Relaxed structures from a DFT study of an Al vacancy near the interface of pseudomorphic Al0.25Ga0.75N on GaN(0001)

They can include metastable forms and reference structures, such as a clean host or a free molecule. Learned potentials proposed many of the starting structures, and made any amorphous part.

A periodic cell (Al39Ga280N320, charge +1), relaxed in HSE06:
639
Lattice="12.7344 11.0283 0 -12.7344 11.0283 0 0 0 25.7721" pbc="T T T"
N -0.002 1.841 0.717
N -4.779 4.594 0.713
N -1.592 4.595 0.714
N 1.588 4.595 0.717
N 4.777 4.595 0.716
N -6.369 7.352 0.669
N -3.185 7.355 0.712
N -0.002 7.352 0.669
N 3.182 7.354 0.713
N 6.366 7.352 0.669
N -11.142 10.108 0.716
N -7.962 10.108 0.716
N -4.775 10.109 0.713
N -1.596 10.108 0.712
N 1.592 10.108 0.712
N 4.772 10.108 0.712
N 7.96 10.108 0.712
N 11.14 10.109 0.714
N -9.552 12.867 0.662
N -6.368 12.869 0.716
N -3.185 12.867 0.669
N -0.001 12.869 0.712
N 3.182 12.866 0.668
N 6.366 12.869 0.712
N 9.55 12.867 0.669
N -4.778 15.623 0.714
N -1.591 15.622 0.712
N 1.589 15.622 0.712
N 4.776 15.622 0.712
N -3.185 18.383 0.712
N -0.001 18.381 0.669
N 3.182 18.382 0.714
Ga -3.186 3.671 1.339
Ga 3.182 3.671 1.34
Ga -4.781 6.436 1.339
Ga -1.589 6.437 1.339
Ga 1.585 6.439 1.341
Ga 4.779 6.439 1.341
Ga -6.367 9.183 1.341
Ga -0.001 9.186 1.338
Ga 6.366 9.186 1.338
Ga -4.77 11.95 1.341
Ga 11.134 11.95 1.341
Ga -11.139 11.951 1.34
Ga -7.966 11.951 1.34
Ga -1.597 11.95 1.338
Ga 1.596 11.95 1.337
Ga 4.769 11.95 1.337
Ga 7.961 11.95 1.339
Ga -3.184 14.699 1.339
Ga 3.182 14.698 1.338
Ga -4.781 17.465 1.339
Ga -1.589 17.464 1.339
Ga 1.585 17.463 1.339
Ga 4.779 17.463 1.339
Ga -0.003 20.211 1.341
Ga -0.003 3.678 1.355
Ga -9.552 9.188 1.355
Ga -3.184 9.19 1.352
Ga 3.182 9.192 1.351
Ga 9.549 9.19 1.352
Ga -6.367 14.706 1.355
Ga -0.001 14.704 1.351
Ga 6.365 14.704 1.351
N -3.185 3.674 3.295
N -0.001 3.676 3.304
N 3.182 3.674 3.294
N -4.779 6.435 3.294
N -1.591 6.434 3.294
N 1.589 6.434 3.295
N 4.776 6.434 3.295
N -9.552 9.191 3.303
N -6.369 9.189 3.295
N -3.185 9.191 3.302
N -0.001 9.188 3.294
N 3.182 9.19 3.302
N 6.366 9.188 3.294
N 9.55 9.191 3.302
N -11.142 11.949 3.294
N -7.963 11.949 3.293
N -4.775 11.948 3.295
N -1.595 11.949 3.294
N 1.592 11.948 3.293
N 4.772 11.948 3.293
N 7.96 11.948 3.294
N 11.14 11.948 3.295
N -6.369 14.705 3.303
N -3.185 14.702 3.294
N -0.001 14.705 3.302
N 3.182 14.702 3.293
N 6.366 14.705 3.302
N -4.779 17.463 3.294
N -1.591 17.463 3.294
N 1.589 17.463 3.294
N 4.776 17.463 3.294
N -0.001 20.217 3.295
Ga -0.002 1.837 3.933
Ga -4.776 4.596 3.932
Ga -1.595 4.596 3.933
Ga 1.591 4.596 3.933
Ga 4.773 4.596 3.933
Ga -6.368 7.352 3.935
Ga -3.185 7.351 3.932
Ga -0.002 7.353 3.936
Ga 3.182 7.352 3.933
Ga 6.366 7.353 3.936
Ga -11.145 10.11 3.933
Ga -7.959 10.11 3.933
Ga -4.777 10.11 3.933
Ga -1.592 10.11 3.932
Ga 1.59 10.11 3.932
Ga 4.775 10.11 3.932
Ga 7.957 10.11 3.932
Ga 11.142 10.11 3.933
Ga -9.552 12.867 3.937
Ga -6.368 12.865 3.933
Ga -3.184 12.867 3.935
Ga -0.001 12.865 3.932
Ga 3.182 12.866 3.934
Ga 6.366 12.865 3.932
Ga 9.549 12.867 3.936
Ga -4.775 15.625 3.933
Ga -1.593 15.624 3.932
Ga 1.592 15.623 3.932
Ga 4.773 15.623 3.932
Ga -3.185 18.38 3.932
Ga -0.001 18.38 3.936
Ga 3.182 18.379 3.933
N -0.001 1.838 5.888
N -4.776 4.595 5.887
N -1.593 4.595 5.888
N 1.591 4.595 5.888
N 4.774 4.595 5.888
N -6.368 7.352 5.889
N -3.185 7.352 5.888
N -0.001 7.352 5.889
N 3.182 7.352 5.888
N 6.366 7.352 5.889
N -11.144 10.11 5.888
N -7.96 10.11 5.888
N -4.777 10.11 5.888
N -1.593 10.11 5.887
N 1.59 10.11 5.887
N 4.774 10.11 5.887
N 7.957 10.11 5.888
N 11.142 10.11 5.888
N -9.552 12.866 5.89
N -6.369 12.866 5.888
N -3.185 12.866 5.889
N -0.001 12.866 5.887
N 3.182 12.866 5.889
N 6.366 12.866 5.887
N 9.55 12.866 5.89
N -4.776 15.624 5.888
N -1.593 15.624 5.887
N 1.591 15.624 5.887
N 4.774 15.624 5.887
N -3.185 18.38 5.888
N -0.001 18.381 5.889
N 3.182 18.38 5.888
Ga -3.185 3.677 6.523
Ga -0.001 3.676 6.524
Ga 3.182 3.677 6.525
Ga -4.776 6.433 6.524
Ga -1.594 6.434 6.524
Ga 1.591 6.434 6.524
Ga 4.774 6.434 6.524
Ga -9.552 9.19 6.524
Ga -6.368 9.19 6.524
Ga -3.184 9.19 6.523
Ga -0.001 9.191 6.524
Ga 3.182 9.191 6.523
Ga 6.366 9.191 6.524
Ga 9.549 9.19 6.523
Ga -11.144 11.947 6.525
Ga -7.96 11.947 6.524
Ga -4.777 11.947 6.524
Ga -1.592 11.947 6.523
Ga 1.59 11.947 6.523
Ga 4.774 11.947 6.524
Ga 7.957 11.947 6.524
Ga 11.141 11.947 6.524
Ga -6.368 14.705 6.524
Ga -3.184 14.705 6.523
Ga -0.001 14.704 6.523
Ga 3.182 14.705 6.523
Ga 6.366 14.704 6.523
Ga -4.776 17.462 6.523
Ga -1.593 17.461 6.524
Ga 1.591 17.461 6.523
Ga 4.774 17.461 6.523
Ga -0.001 20.219 6.524
N -3.185 3.676 8.479
N -0.001 3.676 8.483
N 3.182 3.676 8.481
N -4.776 6.433 8.479
N -1.593 6.434 8.479
N 1.591 6.433 8.48
N 4.774 6.433 8.48
N -9.552 9.19 8.483
N -6.368 9.19 8.48
N -3.184 9.19 8.481
N -0.001 9.191 8.479
N 3.182 9.191 8.481
N 6.366 9.191 8.479
N 9.549 9.19 8.481
N -11.144 11.947 8.481
N -7.96 11.947 8.481
N -4.777 11.947 8.479
N -1.592 11.947 8.479
N 1.59 11.947 8.479
N 4.774 11.947 8.479
N 7.957 11.947 8.479
N 11.142 11.947 8.48
N -6.368 14.705 8.483
N -3.184 14.705 8.479
N -0.001 14.704 8.481
N 3.182 14.704 8.479
N 6.366 14.704 8.481
N -4.776 17.462 8.479
N -1.593 17.461 8.479
N 1.591 17.461 8.479
N 4.774 17.461 8.479
N -0.001 20.219 8.48
Ga -0.002 1.837 9.114
Ga -4.776 4.596 9.114
Ga -1.595 4.597 9.113
Ga 1.592 4.597 9.114
Ga 4.773 4.597 9.114
Ga -6.368 7.351 9.111
Ga -3.185 7.351 9.114
Ga -0.002 7.353 9.112
Ga 3.182 7.352 9.114
Ga 6.367 7.353 9.112
Ga -11.145 10.11 9.114
Ga -7.959 10.11 9.114
Ga -4.777 10.11 9.113
Ga -1.592 10.11 9.115
Ga 1.59 10.11 9.115
Ga 4.775 10.11 9.115
Ga 7.957 10.11 9.115
Ga 11.142 10.11 9.114
Ga -9.552 12.866 9.113
Ga -6.368 12.865 9.114
Ga -3.184 12.867 9.111
Ga -0.001 12.865 9.115
Ga 3.182 12.866 9.113
Ga 6.366 12.865 9.115
Ga 9.549 12.867 9.111
Ga -4.774 15.625 9.113
Ga -1.593 15.624 9.114
Ga 1.592 15.623 9.115
Ga 4.773 15.623 9.115
Ga -3.184 18.379 9.115
Ga -0.001 18.379 9.112
Ga 3.182 18.378 9.113
N -0.001 1.835 11.074
N -4.775 4.596 11.072
N -1.597 4.597 11.071
N 1.593 4.597 11.074
N 4.772 4.597 11.074
N -3.185 7.35 11.072
N -6.368 7.351 11.067
N -0.002 7.353 11.067
N 3.183 7.351 11.072
N 6.367 7.353 11.067
N -11.147 10.111 11.074
N -7.957 10.111 11.074
N -4.778 10.11 11.071
N -1.591 10.111 11.072
N 1.588 10.111 11.073
N 4.777 10.111 11.073
N 7.956 10.111 11.073
N 11.143 10.11 11.072
N -9.552 12.866 11.071
N -6.368 12.863 11.074
N -3.184 12.867 11.066
N -0.001 12.863 11.072
N 3.183 12.866 11.067
N 6.366 12.863 11.072
N 9.549 12.867 11.067
N -4.772 15.626 11.071
N -1.595 15.625 11.072
N 1.593 15.624 11.072
N 4.772 15.624 11.072
N -3.184 18.378 11.073
N -0.001 18.379 11.067
N 3.182 18.376 11.071
Ga -3.186 3.674 11.707
Ga -0.004 3.678 11.691
Ga 3.183 3.675 11.706
Ga -4.778 6.433 11.708
Ga -1.592 6.435 11.707
Ga 1.588 6.438 11.705
Ga 4.777 6.438 11.705
Ga -9.552 9.187 11.691
Ga -6.366 9.186 11.704
Ga -3.184 9.19 11.697
Ga -0.001 9.189 11.708
Ga 3.183 9.192 11.697
Ga 6.366 9.189 11.708
Ga 9.549 9.19 11.697
Ga -11.143 11.948 11.706
Ga -7.961 11.948 11.706
Ga -4.771 11.947 11.704
Ga -1.594 11.949 11.708
Ga 1.593 11.949 11.709
Ga 4.772 11.949 11.709
Ga 7.959 11.949 11.708
Ga 11.137 11.947 11.705
Ga -6.365 14.706 11.691
Ga -3.183 14.702 11.707
Ga -0.001 14.704 11.697
Ga 3.182 14.701 11.709
Ga 6.366 14.704 11.697
Ga -4.778 17.464 11.707
Ga -1.591 17.462 11.708
Ga 1.589 17.461 11.708
Ga 4.776 17.461 11.707
Ga -0.003 20.214 11.705
N -0.005 3.679 13.641
N -9.552 9.185 13.641
N -3.185 9.19 13.647
N 3.183 9.191 13.647
N 9.55 9.19 13.647
N -6.364 14.707 13.641
N -0.001 14.704 13.646
N 6.366 14.704 13.646
N -3.185 3.641 13.67
N 3.183 3.643 13.676
N -4.806 6.449 13.67
N -1.564 6.451 13.67
N 1.56 6.455 13.668
N 4.805 6.455 13.668
N -6.365 9.153 13.668
N -0.001 9.157 13.67
N 6.366 9.157 13.67
N -11.114 11.964 13.676
N -7.989 11.964 13.676
N -4.743 11.963 13.668
N -1.622 11.965 13.67
N 1.621 11.964 13.671
N 4.744 11.964 13.671
N 7.987 11.965 13.67
N 11.108 11.963 13.668
N -3.184 14.67 13.67
N 3.183 14.669 13.67
N -4.806 17.48 13.67
N -1.563 17.478 13.67
N 1.561 17.477 13.67
N 4.805 17.477 13.67
N -0.004 20.181 13.668
Ga -0.01 1.843 14.27
Ga -4.78 4.593 14.284
Ga -1.596 4.597 14.282
Ga 1.582 4.601 14.27
Ga 4.784 4.601 14.27
Al -6.368 7.348 14.269
Ga -3.186 7.354 14.284
Al -0.003 7.355 14.27
Ga 3.183 7.357 14.283
Al 6.368 7.355 14.269
Ga -11.143 10.098 14.27
Ga -7.96 10.098 14.269
Ga -4.773 10.107 14.282
Ga -1.594 10.109 14.284
Ga 1.592 10.109 14.285
Ga 4.773 10.109 14.285
Ga 7.959 10.109 14.284
Ga 11.139 10.108 14.282
Al -9.552 12.866 14.258
Ga -6.358 12.872 14.269
Al -3.181 12.867 14.269
Ga 0 12.868 14.284
Al 3.183 12.866 14.271
Ga 6.365 12.868 14.285
Al 9.546 12.867 14.269
Ga -4.773 15.625 14.282
Ga -1.59 15.622 14.284
Ga 1.59 15.62 14.284
Ga 4.776 15.62 14.284
Ga -3.183 18.383 14.284
Al -0.002 18.377 14.269
Ga 3.183 18.377 14.282
N -0.008 1.879 16.231
N -4.808 4.577 16.242
N -1.566 4.58 16.243
N 1.552 4.581 16.231
N 4.814 4.582 16.23
N -6.368 7.349 16.166
N -3.187 7.388 16.243
N -0.004 7.354 16.166
N 3.183 7.386 16.244
N 6.369 7.355 16.166
N -11.112 10.082 16.23
N -7.992 10.082 16.229
N -4.748 10.093 16.243
N -1.625 10.093 16.242
N 1.621 10.091 16.243
N 4.744 10.091 16.243
N 7.99 10.093 16.242
N 11.113 10.093 16.243
N -9.551 12.866 16.183
N -6.36 12.908 16.229
N -3.182 12.867 16.166
N 0 12.901 16.242
N 3.183 12.865 16.168
N 6.365 12.901 16.242
N 9.548 12.867 16.166
N -4.803 15.608 16.243
N -1.561 15.605 16.242
N 1.561 15.604 16.243
N 4.804 15.604 16.243
N -3.183 18.417 16.243
N -0.001 18.377 16.166
N 3.183 18.411 16.243
Ga -3.188 3.668 16.843
Al -0.007 3.68 16.832
Ga 3.183 3.679 16.785
Ga -4.783 6.435 16.843
Ga -1.588 6.44 16.843
Ga 1.58 6.444 16.838
Ga 4.786 6.444 16.838
Al -9.552 9.182 16.832
Ga -6.365 9.175 16.837
Al -3.184 9.191 16.84
Ga -0.002 9.186 16.844
Al 3.183 9.193 16.841
Ga 6.367 9.186 16.844
Al 9.549 9.191 16.84
Ga -11.145 11.946 16.785
Ga -7.956 11.945 16.783
Ga -4.762 11.952 16.837
Ga -1.596 11.952 16.843
Ga 1.599 11.951 16.845
Ga 4.766 11.951 16.845
Ga 7.962 11.952 16.844
Ga 11.128 11.952 16.838
Al -6.362 14.708 16.832
Ga -3.181 14.697 16.842
Al 0 14.703 16.841
Ga 3.183 14.694 16.845
Al 6.365 14.703 16.841
Ga -4.781 17.469 16.843
Ga -1.586 17.463 16.843
Ga 1.583 17.46 16.843
Ga 4.782 17.46 16.843
Ga -0.004 20.203 16.838
N -0.011 3.682 18.734
N 3.184 3.944 18.716
N -9.552 9.178 18.734
N -3.183 9.19 18.734
N 3.182 9.193 18.735
N 9.548 9.191 18.734
N -11.373 11.813 18.716
N -7.728 11.813 18.712
N -6.358 14.711 18.734
N 0 14.703 18.734
N 6.365 14.703 18.735
N -3.188 3.638 18.803
N -4.805 6.445 18.802
N -1.563 6.456 18.803
N 1.548 6.475 18.801
N 4.818 6.477 18.801
N -6.354 9.131 18.8
N -0.004 9.161 18.802
N 6.369 9.162 18.802
N -4.719 11.964 18.8
N -1.618 11.967 18.802
N 1.625 11.966 18.803
N 4.74 11.966 18.803
N 7.983 11.967 18.802
N 11.085 11.964 18.801
N -3.181 14.666 18.802
N 3.183 14.665 18.803
N -4.806 17.485 18.803
N -1.565 17.473 18.802
N 1.557 17.474 18.803
N 4.808 17.474 18.803
N -0.016 20.159 18.8
Ga -0.069 1.88 19.434
Ga -4.787 4.588 19.409
Ga -1.606 4.603 19.41
Ga 1.521 4.635 19.434
Ga 4.845 4.636 19.433
Al -6.362 7.333 19.408
Ga -3.188 7.362 19.408
Al -0.013 7.369 19.408
Ga 3.183 7.37 19.408
Al 6.378 7.37 19.407
Ga -11.143 10.028 19.433
Ga -7.962 10.029 19.432
Ga -4.764 10.102 19.407
Ga -1.6 10.11 19.408
Ga 1.597 10.109 19.408
Ga 4.768 10.109 19.408
Ga 7.965 10.11 19.408
Ga 11.128 10.101 19.407
Ga -6.3 12.908 19.432
Al -3.166 12.869 19.407
Ga 0.005 12.873 19.408
Al 3.182 12.865 19.407
Ga 6.36 12.873 19.408
Al 9.531 12.869 19.408
Ga -4.763 15.631 19.409
Ga -1.582 15.616 19.408
Ga 1.585 15.612 19.408
Ga 4.78 15.612 19.408
Ga -3.181 18.39 19.408
Al -0.008 18.361 19.408
Ga 3.182 18.365 19.41
N -6.368 7.347 21.297
N -0.006 7.357 21.297
N 6.371 7.357 21.297
N -3.18 12.868 21.297
N 3.182 12.866 21.297
N 9.545 12.868 21.297
N -0.002 18.375 21.297
N -0.013 1.881 21.373
N -4.81 4.575 21.366
N -1.562 4.578 21.367
N 1.548 4.586 21.373
N 4.816 4.586 21.373
N -3.187 7.39 21.366
N 3.182 7.39 21.366
N -11.114 10.078 21.373
N -7.991 10.079 21.372
N -4.745 10.091 21.365
N -1.627 10.093 21.366
N 1.622 10.091 21.366
N 4.743 10.091 21.366
N 7.992 10.093 21.366
N 11.11 10.091 21.366
N -6.357 12.909 21.372
N 0.001 12.904 21.366
N 6.364 12.904 21.366
N -4.808 15.606 21.367
N -1.56 15.603 21.366
N 1.559 15.603 21.366
N 4.806 15.603 21.366
N -3.183 18.418 21.366
N 3.182 18.416 21.367
N -9.555 12.869 21.567
Ga -3.189 3.668 21.975
Al -0.01 3.682 21.989
Ga 3.182 3.734 21.987
Ga -4.782 6.434 21.974
Ga -1.589 6.441 21.974
Ga 1.577 6.457 21.979
Ga 4.788 6.457 21.979
Al -9.552 9.18 21.988
Ga -6.356 9.168 21.978
Al -3.182 9.19 21.973
Ga -0.003 9.188 21.973
Al 3.182 9.195 21.973
Ga 6.367 9.188 21.974
Al 9.547 9.19 21.974
Ga -11.194 11.919 21.987
Ga -7.913 11.92 21.984
Ga -4.751 11.948 21.979
Ga 11.115 11.948 21.979
Ga -1.595 11.952 21.974
Ga 1.599 11.952 21.972
Ga 4.765 11.952 21.972
Ga 7.96 11.952 21.974
Al -6.36 14.71 21.988
Ga -3.181 14.696 21.975
Al 0 14.703 21.974
Ga 3.182 14.693 21.973
Al 6.365 14.703 21.974
Ga -4.781 17.469 21.974
Ga -1.587 17.461 21.974
Ga 1.583 17.46 21.974
Ga 4.782 17.46 21.974
Ga -0.014 20.195 21.979
N -3.185 3.637 23.929
N 3.182 3.648 23.937
N -0.002 3.677 23.873
N -4.811 6.452 23.928
N -1.559 6.454 23.928
N 1.555 6.456 23.93
N 4.809 6.456 23.93
N -6.367 9.149 23.93
N -9.552 9.189 23.873
N -3.185 9.191 23.865
N -0.002 9.152 23.928
N 3.182 9.19 23.865
N 6.367 9.152 23.928
N 9.55 9.191 23.865
N -11.119 11.962 23.937
N -7.986 11.963 23.935
N -4.741 11.967 23.93
N -1.627 11.968 23.928
N 1.625 11.967 23.928
N 4.74 11.967 23.928
N 7.991 11.968 23.928
N 11.104 11.967 23.93
N -6.368 14.705 23.873
N -3.185 14.665 23.929
N -0.001 14.704 23.866
N 3.182 14.665 23.928
N 6.366 14.704 23.866
N -4.811 17.482 23.928
N -1.559 17.481 23.928
N 1.556 17.481 23.929
N 4.808 17.481 23.929
N -0.003 20.177 23.93
Ga -0.011 1.846 24.544
Ga -4.783 4.592 24.534
Ga -1.594 4.596 24.538
Ga 1.579 4.6 24.544
Ga 4.785 4.6 24.543
Al -6.368 7.349 24.544
Ga -3.186 7.358 24.534
Al -0.004 7.356 24.544
Ga 3.182 7.361 24.536
Al 6.368 7.356 24.544
Ga -11.142 10.098 24.543
Ga -7.963 10.098 24.543
Ga -4.77 10.105 24.536
Ga -1.598 10.108 24.534
Ga 1.595 10.108 24.533
Ga 4.77 10.108 24.533
Ga 7.962 10.108 24.534
Ga 11.134 10.105 24.537
Al -9.553 12.867 24.537
Ga -6.36 12.874 24.543
Al -3.182 12.867 24.544
Ga 0 12.871 24.533
Al 3.182 12.866 24.541
Ga 6.364 12.872 24.533
Al 9.546 12.867 24.545
Ga -4.776 15.624 24.537
Ga -1.587 15.62 24.534
Ga 1.586 15.619 24.533
Ga 4.778 15.619 24.533
Ga -3.184 18.386 24.534
Al -0.002 18.377 24.544
Ga 3.182 18.38 24.537
